Compound  Symmetry  System  Functional  Remark  net spin magnetisation per cell [Bohr magnetons]  Maximum site-projected spin moment [Bohr magnetons]
3R β-CuCNS  -  cadmium on the copper site, 25% Cd doping  r²SCAN+D3(BJ)  doubtful: the moment doesn't fit the electron count, so bands are partly filled on this k-mesh  0.532  0.074
double perovskite Ba2MgUO6  -  indium on the magnesium site, on 1 of 4 sublattice sites  r²SCAN  -  1  0.305
monoclinic ZnWO4  -  lutetium on the tungsten site, on 1 of 4 sublattice sites  PBEsol+U  -  3  0.579
In2Al5As7  R3m  zinc on the indium site (site 1 of 2), on 1 of 6 sublattice sites  HSE  doubtful  0.000  0.000
ZnO  R3m  neutral Zn vacancy (site 3 of 3), 24-atom cell  optB88-vdW  doubtful: the moment doesn't fit the electron count, so bands are partly filled on this k-mesh  1.802  0.296
SrUSe2O8  P-1  F substituting for O (site 5 of 8), 1 in 16  r²SCAN  -  0.999  0.397
Pt2Co2SiGe  P4mm  Ni substituting for Co, 25% Ni  DFT-LDA  doubtful  0.000  0.000
In4P3As  P3m1  tin on the indium site (site 4 of 8), on 1 of 24 sublattice sites  GGA-PBEsol  doubtful  0.260  0.036